{"formula": "orthorhombic Sn3GeO8", "sg": "Cmmm, no. 65", "xc": "DFT-HSE06", "calculated band gap [eV]": 2.9}